First-principles data

At the r2SCAN level, PbIn2CdO6 (R3) shows an energy of formation of -1.47 eV per atom.
At the MS1 level, AlGaCuZr (Pmmm) (remark: doubtful: it includes the strain energy of another functional's geometry) shows an energy of formation of -0.49 eV per atom.
At the PBEsol level, Fe5Ge (P-3m1) shows an energy of formation of -0.11 eV per atom.
At the PBEsol level, AgY2Cd (P4/mmm) shows an energy of formation of -0.36 eV per atom.
According to PBEsol+D3(BJ), HgPbSe (P3m1) (remark: doubtful: it includes the strain energy of another functional's geometry) has an energy of formation of -0.19 eV per atom.
At the SevenNet-0 (machine-learned potential) level, PbAg2S3 (Cmc21) shows an energy of formation of -0.09 eV per atom.
According to PBEsol+D3, HgMg2Te3 (Cc) has an energy of formation of -0.55 eV per atom.
At the HSE06 level, ordered BeZn0.5Cd0.5Se2 (Pc) shows an energy of formation of -0.85 eV per atom.
According to LAK, Ba2ZnGa (P4/mmm) has an energy of formation of -0.27 eV per atom.
At the BEEF-vdW level, Ca3YLu2Ni6 (Cmmm) (remark: doubtful: it includes the strain energy of another functional's geometry) shows an energy of formation of -0.27 eV per atom.
At the PET-OMat-S (machine-learned potential) level, ordered In0.2Ga0.4Al0.4As (Cm) shows an energy of formation of -0.36 eV per atom.
When Zr2Si (I4/mcm) is measured, the formation enthalpy is -210 kJ/mol, or -0.724 eV/atom (298 K). At the MACE-MPA-0 (machine-learned potential) level, Zr2Si (I4/mcm) shows an energy of formation of -0.78 eV per atom.